formula; space group; theory; remark; result
orthorhombic Au₆MgPd; #69; hybrid DFT (HSE06); doubtful: it includes the strain energy of another functional's geometry; heat of formation -0.27 eV atom⁻¹
trigonal C₂MoTa₂V; #156; HISS; -; density of states within about 0.4 eV of the Fermi energy 0.325 states/eV per atom